Simulation summary

barium cadmium vanadium oxide (BaCdV₂O₇) (Pnma); r2SCAN; distance to the next valence band: 0.00 eV